First-principles data

Formula & Case & Functional & Remark & Result \\
\hline
alpha-cristobalite SiO2 (101) surface, single silanol coverage 4.9 /nm² & reaction O-Mo(NtBu)2(NMe2)* + H2O → O-Mo(NtBu)2(OH)* + HNMe2 (co-reactant's ligand exchange; following O-H* + Mo(NtBu)2(NMe2)2 → O-Mo(NtBu)2(NMe2)* + HNMe2; the grafted Mo is bonded to one O of the surface), 1.63 nm² slab cell & HSE06-D3(BJ)//r2SCAN+rVV10 & not checked against measurements & adsorption energy before reaction (negative if bound) -0.73 eV; reaction energy from separated reactants to separated products 0.12 eV; ΔE_rxn from the separated reactants to the separated products, at the most favourable site found 0.02 eV; ΔE_rxn from the separated reactants to the adsorbed products, prior to desorption -0.68 eV; energy required to desorb the gaseous product 0.80 eV \\
Si(100)-(2×1), with one Cl on each dimer atom & etch step (*Ge)(*Si)(*SiCl)SiCl + HCl(g) → (*Si)(*SiCl)SiCl2 + *GeH (HCl breaking the Si-Ge back bond; Ge in place of one of the site's Si neighbours), 1.18 nm² cell & HSE06-D3(BJ)//r2SCAN+rVV10 with a ωB97M-V cluster correction & not checked against measurements & reactant adsorption energy (negative if bound) -0.14 eV; E(product) − E(separated reactants) 0.30 eV \\